Within PBE, chalcopyrite CuGaSe2 (110) (slab thickness = 4.0 Å) is found to have an E_vac − E_VBM of 5.32 eV.
Ga substituting for Ti in a sheet of ZrTiP2Cl2 (1 in 6) was studied in r2SCAN (remark: doubtful), where its E_vac − E_VBM equals 6.41 eV.
A sheet of W2Se3Te [C2/m] (1 layer) was studied in rev-vdW-DF2 (remark: doubtful), where its E_vac − E_VBM equals 5.40 eV.
The (11-20) surface of GaAlPSb [P3m1] (16.4 Å film) was studied in PBEsol, where its E_vac − E_VBM equals 4.57 eV.
Within rVV10, a two-dimensional crystal of GaAsP2Se6 [R3, #146] (2-layer) is found to have an E_vac − E_VBM of 5.22 eV.
ordered Ga0.5Al0.5N (11-20) [P3m1, #156] (slab thickness = 9.5 Å) was studied in HSE06@PBE, where its E_vac − E_VBM equals 6.71 eV.
The (001) surface of scheelite-type YAsO4 [I41/a] (8.4 Å film) was studied in HSE06@PBE, where its E_vac − E_VBM equals 8.68 eV.
ordered CaZnS1.5Se0.5 (11-20) [P3m1, #156] (slab thickness = 8.3 Å) was studied in HSE06@PBE, where its E_vac − E_VBM equals 5.87 eV.